Calculated properties

ordered In0.5Al0.5Te (R-3m)
functional: HSE12s
calculated band gap: 0.00 eV

Au1 Ni2 Y3 (P4/mmm)
functional: SCAN
remark: doubtful: it includes the strain energy of another functional's geometry
formation energy: -0.62 eV per atom